First-principles data

CaF2-type CoSi₂, neutral Si-on-Co antisite defect, in the silicon-rich limit, using a cell of 24 atoms by PET-OMAD-S (machine-learned potential) => defect formation energy 0.64 eV
monoclinic Ti₃NiSi₄ (titanium nickel silicide) in Pm, monoclinic, Ge dopant on a Si site (10-fold site), 12.5% Ge-doped by rev-vdW-DF2 => density of states within about 0.4 eV of the Fermi level 0.523 states/eV per atom
trigonal GeBi₂Sb₂S₇ in P3m1, trigonal, neutral interstitial H, 36-atom supercell by rVV10 (remark: doubtful) => net spin moment of the cell 0.378 μB, largest spin moment on one atom 0.040 μB
rhombohedral In₂CO in R3m, rhombohedral by LDA => density of states within about 0.4 eV of the Fermi level 0.192 states/eV per atom
4H-GaSe, freestanding sheet, 1-layer slab by r²SCAN+D3(BJ) => cleavage energy 0.26 J/m2
hexagonal Fe-Co compound FeCo₂ in P6̄m2, hexagonal, (112̄0) surface, 4.9 Å thick film by PET-OMat-S (machine-learned potential) => surface energy 2.42 J/m2
LiAgCl2 in R-3m, (11-20) surface, 3.7 Å film by PBEsol => mean distance to the nearest neighbour 2.305 Å, distance between the film's outermost nuclei 2.978 Å, shortest distance between two atoms 2.289 Å
tetragonal ordered MgSn₀.₅Si₀.₅N₂ in I4̄, tetragonal by PBE (remark: without LO-TO splitting) => top optical phonon 749 cm-1
hexagonal Au-In-Ga compound Au₂InGa₂ in P6₃/mmc, hexagonal, neutral Au-on-Ga antisite defect, 30-atom supercell by r²SCAN => density of states within about 0.4 eV of the Fermi level 0.320 states/eV per atom
monoclinic SnSi₂Ge₃ in Cm, monoclinic, (010) surface, 4.0-Å-thick slab passivated with hydrogen by HSE06 => calculated band gap 2.75 eV
orthorhombic ordered TiGa₀.₅Al₀.₅ in Pmmm, orthorhombic, Cd dopant on an Al site, 25% Cd-doped by PBE => lattice constant a 2.836 Å, lattice constant b 4.059 Å, lattice constant c 5.664 Å, mean distance from the doped site to its 12 nearest neighbours 2.885 Å, change in volume per atom 1.780 %
MgTiO3 in C2/m, neutral O vacancy (3-fold site), 30-atom cell, from the pure elements by PBEsol => defect formation energy 6.23 eV
rhombohedral ordered AlP₀.₅As₀.₅ in R3̄m, rhombohedral, (112̄0) surface, 16.4 Å thick film by LDA (remark: doubtful: it includes the strain energy of another functional's geometry) => surface energy 1.02 J/m2
rhombohedral Ce₂NAs in R3̄m, rhombohedral, (112̄0) surface, 7.5 Å thick film by r²SCAN => work function 2.57 eV
orthorhombic BaMoO₃ (barium molybdenum oxide) in Cmmm, orthorhombic, with +2% equibiaxial strain parallel to (110) in the ordered crystal's frame by PBEsol => density of states within about 0.4 eV of the Fermi level 0.392 states/eV per atom
MoSiC2 in P3m1, neutral Mo vacancy (site 1 of 2), 32-atom cell, from the pure elements by SevenNet-0 (machine-learned potential) => defect formation energy 3.84 eV